DFT results

1. silicon-I, complex of an interstitial hydrogen atom and a selenium substitutional, net spin 0 μB at charge +1 and 1 μB at charge 0: HISS + one-dimensional multiphonon theory with HSE06 coupling (remark: depends on the cell's size; from an extrapolated curve; near or past the s-wave limit, so it only shows fast capture; such values missed their lab check badly, and real capture can be far faster) direct multiphonon capture cross-section at 300 K (electron capture at charge +1) 1.7e-13 cm²
2. In4AsP3 [P-43m], interstitial Ru, an ordered alloy: r2SCAN+rVV10 Bader charge of the Ru atom (defect charge +2) 0.21 e, Bader charge of the Ru atom (defect charge +1) 0.07 e, Bader charge of the Ru atom (defect charge 0) -0.11 e
3. interstitial H atom in the vicinity of the a-HfO$_{2}$/a-InGaZn$_{4}$O$_{7}$ interface, 1.6 Å into the amorphous InGaZn4O7 from interface 2, bonded to 1 O at charge +1, bonded to 1 Hf + 2 Zn at charge -1: TASK (remark: one site in one model; shallow levels aren't counted) stable charge across the gap of amorphous InGaZn4O7 1 e
4. reaction Mo(N(CH3)2)* → Mo* + N(CH3)2* on Si-terminated hexagonal MoSi2(10-11): harmonic transition-state theory on r2SCAN+rVV10//rev-vdW-DF2 (remark: the same calculation in rev-vdW-DF2 missed its lab check on barriers; the saddle has no imaginary mode on a rigid slab) log10 of the forward rate constant in s⁻¹ (200 °C) 2.7, log10 of the forward rate constant in s⁻¹ (300 °C) 4.4, log10 of the forward rate constant in s⁻¹ (400 °C) 5.5, log10 of the backward rate constant in s⁻¹ (300 °C, per site at unit coverages) 11.0
5. amorphous Si$_{3}$N$_{4}$ surface with 4.3 NH$_{2}$ nm⁻² and 4.3 NH nm⁻², reaction Mo(CO)6 → MoC6O6(NH2)* (in which the surface's Si-N bond parts, with what it took from the surface in brackets) at a full inhibitor layer of butylamine (bound by BuNH2 → C4H11N*; 1.7 per nm²), 1.16 nm² cell, gas at 10 Pa: transition-state theory on HSE06-D3(BJ)//r2SCAN+rVV10 (remark: not checked against measurements; its edge-sharing tetrahedra may be unusually reactive; one patch of a glass that a learned potential made; the slab has a lower form; with estimated vibrations) log10 of the rate constant of the reaction from the adsorbed state in s⁻¹ (250 °C) 0.7
6. an isolated pair of neutral Ar and Rh atoms, lowest electronic state found, spin-unrestricted: scalar-relativistic r2SCAN net number of unpaired spins (1.2 Å apart) 1, net number of unpaired spins (1.3 Å apart) 1, net number of unpaired spins (1.4 Å apart) 1, net number of unpaired spins (1.5 Å apart) 1, net number of unpaired spins (1.6 Å apart) 1, net number of unpaired spins (1.8 Å apart) 1
7. fluorine incorporated in place of oxygen in an amorphous oxide of In, Ga and Zn in the atomic ratio 1:3:6, mean over sites: HSE06 (remark: a learned potential made the glass; not checked against measurements; some of its traps are shallow in r2SCAN, and may ionise in a larger cell) transition level below conduction band (+1/-1) -0.49 eV
8. AB-type thermal ALD of NiSi on the Ni/Si-terminated (111) face of NiSi (A = CpNi(allyl), B = SiH$_{3}$Cl), doses: 10 Pa for 2 s then 100 Pa for 10 s, with 5 s purges: a mean-field microkinetic model on RPBE//rev-vdW-DF2 (worse than guessing on published processes) (remark: this model missed its lab check; the model has no sink for the precursor's carbon, so any that stays limits growth; no growth of NiSi, with solid C favoured; that may be false, as this functional puts deposition too far uphill) net Ni growth per cycle (200 °C) 0.00 atoms/nm², net Si growth per cycle (200 °C) 0.00 atoms/nm²
9. gas-phase dissociation GeMe(NMe2) → GeMe + NMe2: CCSD(T)//ωB97X-D3(BJ) (remark: not checked against measurements) bond dissociation energy at 0 K 3.39 eV
10. amorphous indium gallium zinc oxide with an atomic ratio of In:Ga:Zn = 5:1:3, Zn atom (bonded to 4 O; 3.87 Å from the defect) at an O vacancy holding one H (charge +1; as H on metal; the missing O was bonded to 2 In and 1 Zn; nearest metals In at 2.1 Å, In at 2.1 Å, Zn at 2.2 Å, In at 3.2 Å and Zn at 3.2 Å): r²SCAN (remark: not checked against measurements; a learned potential made the glass; without the cell's charged background, about 0.2 eV higher per unit of positive charge; with the core hole its sign may differ) initial-state Zn 1s binding-energy shift (relative to its element's mean in the defect-free film) 0.31 eV, initial-state Zn 1s binding-energy shift (relative to the same atom without the defect) 0.07 eV
11. amorphous indium gallium zinc oxide with an atomic ratio of In:Ga:Zn = 2:1:2, Zn atom (bonded to 4 O; 3.30 Å from the defect) at interstitial H (charge -1; as a hydroxyl; nearest metals Zn at 2.4 Å, In at 2.5 Å, Zn at 2.7 Å, Zn at 2.7 Å and In at 2.9 Å): r²SCAN (remark: not checked against measurements; a learned potential made the glass; metals trap two of the electrons, and in HSE06 such forms are almost never as stable as charge +1; includes a lasting rearrangement of the glass; without the cell's charged background, about 0.2 eV higher per unit of positive charge; with the core hole its sign may differ) initial-state Zn 1s binding-energy shift (relative to its element's mean in the defect-free film) 0.60 eV, initial-state Zn 1s binding-energy shift (relative to the same atom without the defect) 0.17 eV
12. amorphous indium gallium zinc oxide with an atomic ratio of In:Ga:Zn = 2:1:1, O atom (bonded to 2 In and 1 Ga; 2.99 Å from the defect) at an O vacancy (charge +2; the missing O was bonded to 3 In and 1 Zn; nearest metals In at 2.1 Å, In at 2.4 Å, Zn at 2.5 Å, In at 2.8 Å and Zn at 3.1 Å): r²SCAN (remark: such values missed their lab check; a learned potential made the glass; includes a lasting rearrangement of the glass) quadrupole coupling C_Q of ¹⁷O 4.85 MHz, field-gradient asymmetry η 0.28
13. layered hexagonal (held flat) GaN, stress-free: HSE06 on r2SCAN+rVV10 geometries (remark: this method missed its lab check) calculated band gap 2.75 eV
14. tetragonal (P42/nmc) Hf0.5Zr0.5O2 with C on 3.12% of the cation sites, stress-free, one quasi-random Zr16Hf15CO64 cell: r2SCAN+rVV10 (remark: this method missed its lab check; the tetragonal cell is distorted, and is tetragonal only on average) mean static permittivity (at fixed strain) 34.3, lowest principal static permittivity (at fixed strain) 20.2, middle principal static permittivity (at fixed strain) 37.6, highest principal static permittivity (at fixed strain) 45.0
15. chlorinated m-HfO$_{2}$($\bar{1}$11) with 2.3 terminal and 6.9 bridging Cl per nm², etch step *HfCl2 + *O + HF(g) + H2O(g) → *HfCl2-F + *O-H + H2O(g) (HF splitting its H-F bond over HfCl2 and O, with H2O as the proton's relay), at a site where one Hf atom starts bonded to O at 1.98, O at 2.03, O at 2.06, O at 2.17, O at 2.31, Cl at 2.42, Cl at 2.73 Å, 1.31 nm² cell: rev-vdW-DF2//r2SCAN+rVV10 (remark: not checked against measurements; a better way to the gas may need less; includes the strain of a crowded layer) desorption energy of the gaseous product 0.62 eV
16. polar orthorhombic ZrO$_{2}$ (space group Pca2₁), (001) film at -2% biaxial strain, uniform polarization reversal through the tetragonal structure: r2SCAN+rVV10 (remark: this method missed its lab check; real films switch at far lower fields) intrinsic coercive field from the path's steepest slope (forward) 11.9 MV/cm, intrinsic coercive field from the path's steepest slope (backward) 12.0 MV/cm